Compound & System & Method & Remark & Gibbs energy change under standard-state conditions at 25 °C [kJ mol⁻¹] \\
\hline
aqueous conversion of [Ni(C3H5NO2S)(H2O)3] (octahedral, triplet, ligand bound by 1 amine N, 1 carboxyl O and 1 thiol S) to [Ni(C3H5NO2S)(H2O)2] (square pyramidal, triplet, ligand bound by 1 amine N, 1 carboxyl O and 1 thiol S) & balanced by liquid water; ligand, in any protonation state: L-cysteinate & PBE0-D3(BJ)/SMD//B3LYP-D4 with no outer waters & not checked against measurements & 14.1 \\